DFT results

ZrInSb2 in Amm2, (010) face, film thickness 5.9 Å by hybrid DFT (HSE06) => computed E_gap 0.00 eV
Hf2V2C3 in C2/m, (001) face, film thickness 14.9 Å by DFT (r2SCAN) => computed E_gap 0.00 eV
HgZn3S3Te in P3m1, (11-20) surface, 8.0 Å film by DFT (LDA) => computed E_gap 1.35 eV
CaSe2O5 in C2/c, (001) surface, 8.0 Å film by DFT-PBEsol => computed E_gap 3.66 eV
Hf2TaTe6 in C2/m by rVV10 => computed E_gap 0.00 eV
NbFeGe in Pnma, (010) face, film thickness 7.6 Å by vdW-DF => computed E_gap 0.00 eV
perovskite LaYO3, (100) face, film thickness 12.1 Å by hybrid DFT (HSE06) => computed E_gap 4.35 eV
K2SnI6 in P2_1/c by DFT (r2SCAN) => computed E_gap 1.17 eV
RbNbCl6 in R-3 by sX-LDA => computed E_gap 3.05 eV
Mg3CdIr4Rh4Al4 in P-43m by DFT-PBEsol => computed E_gap 0.00 eV
CoFCl in P2_1/m, ultrathin sheet, 1L nanosheet by GW (G0W0 from r2SCAN) => computed E_gap 5.04 eV
hexagonal TaB2, (11-20) face, film thickness 9.3 Å by DFT (LDA) => computed E_gap 0.00 eV [lab value: bulk TaB2 (P6/mmm): band gap 0 eV (metallic, no gap)]
Ag2CdGeSeTe3 in Cm, (010) surface, 4.4 Å film by PBEsol+D3 => computed E_gap 1.27 eV
LaCo2Zn5, (010) film, about 7 Å thick (on the ordered crystal's own axes), with Ag for the outermost Zn by WC => computed E_gap 0.00 eV
ordered K0.5Li0.5CuBr2 in I222, (001) face, film thickness 4.2 Å by hybrid DFT (HSE06) => computed E_gap 4.16 eV
CrPd2Au6 in C2/m, (010) face, film thickness 7.9 Å by hybrid DFT (HSE06) (remark: not the ground state) => computed E_gap 0.00 eV